First-principles data

Q: What does r²SCAN+rVV10 give for tetragonal NaScTi$_{2}$O$_{6}$ (No. 123) (remark: doubtful)?
A: The effective mass of electrons is 0.61 m_0.